First-principles data

We ran r2SCAN+rVV10 on the reaction SiH2Cl2(g) → SiH2Cl* + Cl* (dissociative adsorption) at the two atoms of one dimer (bare Si and bare Si) on otherwise hydrogen-covered Si0.75Ge0.25(001)-(2×1) surface, epitaxially strained to the Si lattice parameter (−1.0%) (2.36 nm² cell) (remark: not checked against measurements; one random arrangement of the alloy) and found that its adsorption energy of the reactant before it reacts (negative values mean binding) is -0.38 eV and its reaction energy ΔE, separated reactants → product is -2.38 eV.